Calculated properties

## mono-Cl-terminated Si(100)-(2×1) (one Cl bonded to each dimer atom), etch step (*Si)SiCl3 + Cl(g) → *Si• + SiCl4(g) (Cl• breaking the last Si-Si back bond; once the site has reacted with 2 Cl2), 1.18 nm² cell
transition-state theory on RPBE//r2SCAN+rVV10 results
remark: r2SCAN+rVV10 missed its lab check on barriers; includes the strain of a crowded layer; semilocal DFT tends to lower or remove radicals' barriers
log10 of the rate constant of crossing the barrier in s⁻¹ (from the adsorbed state, 25 °C): 4.4

## NH2-covered α-cristobalite SiO2(101) (4.9 groups per 100 Å²), reaction N-H* + AlCl3 → N-AlCl2* + HCl (first ligand exchange), 1.63 nm² cell
transition-state theory on rev-vdW-DF2//r2SCAN+rVV10 results
remark: r2SCAN+rVV10 missed its lab check on barriers; a higher saddle may lie on the way; the products lie above the transition state; the surface is metastable, as it has a lower form
log10 of the rate constant of crossing the barrier in s⁻¹ (from the adsorbed state, 100 °C): -2.3
log10 of the rate constant of crossing the barrier in s⁻¹ (from the adsorbed state, 200 °C): 0.7
log10 of the rate constant of crossing the barrier in s⁻¹ (from the adsorbed state, 300 °C): 2.6
log10 of the rate constant of crossing the barrier in s⁻¹ (from the adsorbed state, 400 °C): 3.9

## Si0.5Ge0.5(100)-(2×1) with one Cl per dimer atom, etch step (*Ge)GeCl3 + Cl(g) → *Ge• + GeCl4(g) (Cl• breaking the last Ge-Ge back bond; once the site has reacted with 2 Cl2), at a site where one Ge atom starts bonded to Cl at 2.17, Cl at 2.17, Cl at 2.18, Ge at 2.57 Å, 1.22 nm² cell
transition-state theory on HSE06-D3(BJ)//r2SCAN+rVV10 with a CCSD(T) cluster correction results
remark: this method missed its lab check on barriers; a lower path may exist; includes the strain of a crowded layer; one random arrangement of the alloy; semilocal DFT tends to lower or remove radicals' barriers
log10 of the rate constant of crossing the barrier in s⁻¹ (from the adsorbed state, 25 °C): 1.9